vapor-phase Fe(OH) splitting into one iron atom and OH / ωB97M-V//ωB97X-D3(BJ) (remark: not checked against measurements; a ground state's spin is unsure) / bond dissociation energy at 0 K: 3.23 eV
α-Ti (space group #194), pair made of Ga at a substitutional site and a Ti vacancy, in the lowest form on its migration path / DFT (PBEsol) (remark: a rival form or path lies close; this method missed its lab check) / Ω<sub>rel</sub>: -10.0 Å³
aqueous cleavage of the Si-Si bond of Si(OSiH3)(SiH3)2-SiH3 (a cluster model of silicon under its native oxide) by water, 3 further explicit waters, in pure water, associative path / ωB97M-V/SMD//B3LYP-D4 (remark: this method missed its lab check) / ΔE<sub>elec</sub> of the product complex vs. separated reactants: -113.2 kJ mol⁻¹
aqueous [Sn(C5H7O2)(H2O)2]⁺, distorted seesaw, singlet, ligand bound by 2 carbonyl O; ligand, in any protonation state: acetylacetonate / B3LYP-D4/C-PCM with no outer waters / shortest bond length from Sn to the ligand's carbonyl O: 2.163 Å / longest bond length from Sn to the ligand's carbonyl O: 2.168 Å / tin–water bond length: 2.532 angstrom